Simulation summary

Task: estimate the OFR2 result for LuY15As2P6Te8 [Cm].
Answer: mean density of states in a window of roughly ±0.4 eV centred on E_F 0.363 states/eV per atom

Q: What does r2SCAN meta-GGA give for La4PoTe3 [Pm-3m]?
A: The mean density of states in a window of roughly ±0.4 eV centred on E_F is 0.676 states/eV per atom, the Hill shear modulus is 22.21 GPa, the Young's modulus (Voigt–Reuss–Hill average) is 58.89 GPa, the mixing energy relative to LaPo and LaTe in the Fm-3m structure is 5.749 meV per atom, the Poisson's ratio (Hill) is 0.326 and the aggregate compressional wave velocity V_P is 3.546 km/s.

Q: What does MACE-MPA-0 (machine-learned potential) give for the (001) face of Bi4SnSc5 [I4/m] (8.9 Å film)?
A: The E_surf is 0.50 J m-2.

Task: estimate the DFT (PBEsol) result for Cd2Si2P3As [C2] (remark: doubtful).
Answer: mean electronic dielectric constant ε_∞ 11.64 and mean long-wavelength refractive index 3.412

Task: estimate the DFT (PBEsol) result for SnZn3RhLa3Ge [P-6].
Answer: volume per atom 22.1 A^3/atom

Task: estimate the r2SCAN meta-GGA result for Pb5SSe2Te2 [C2/m].
Answer: hole effective mass (harmonic mean over directions) 0.157 mₑ

Task: estimate the r2SCAN+rVV10 result for CdZn3Mn3Sc2 [Cm] (remark: doubtful: the cell and its end members may not have kept one structure).
Answer: mixing energy relative to Sc2Mn3Zn4 and Sc2Mn3Cd4 in the Fmmm structure 64.03 meV per atom

Q: What does DFT-LDA give for CrHfSi [Pnma]?
A: The mean density of states in a window of roughly ±0.4 eV centred on E_F is 0.730 states/eV per atom.

Q: What does r2SCAN meta-GGA give for Y3Cu4Si4 [Immm]?
A: The volume per atom is 16.7 A^3/atom.

Q: What does HSE06 hybrid DFT give for a slab cut parallel to the (010) plane of NiSc2As (about 9 Å thick (on the ordered crystal's own axes), with Au for the outermost Ni)?
A: The work function Φ is 3.98 eV.

Q: What does r2SCAN meta-GGA give for the (100) face of IrFe7 [I4/mmm] (8.0 Å film)?
A: The magnetic moment per atom is 2.60 μB per atom.

Q: What does SevenNet-0 (machine-learned potential) give for the neutral V_F defect in GaTl2LiF6 [P-3m1] (30-atom cell, from the pure elements)?
A: The ΔE_f is 4.14 eV.

Q: What does vdW-DF-C09 give for a slab cut parallel to the (11-20) plane of Zn4RhIrSi2 (about 8 Å thick, with Co for the outermost Ir)?
A: The work function Φ is 4.56 eV.

Q: What does HSE06 hybrid DFT give for the Ge_Hf defect (site 1 of 2) in ZrHf3O8 [C2/m] (1 in 12)?
A: The cell parameter a is 9.627 Å, the cell length b is 6.422 Å, the c is 4.816 Å, the avg. dopant–NN distance (6 neighbors) is 1.937 Å and the relative change in volume per atom is -1.730 %.

Task: estimate the HSE06 hybrid DFT result for a neutral Si vacancy in Ba2SiS4 [P21/m] (28-atom cell).
Answer: calculated largest spacing between adjacent energy levels near the Fermi level 2.760 eV and calculated gap between the highest occupied and lowest unoccupied levels 2.760 eV

Task: estimate the N12-SX result for the Sb_Bi defect (site 1 of 2) in a sheet of SnGeBi4Te8 (25% Sb).
Answer: calculated largest spacing between adjacent energy levels near the Fermi level 1.042 eV and calculated gap between the highest occupied and lowest unoccupied levels 1.042 eV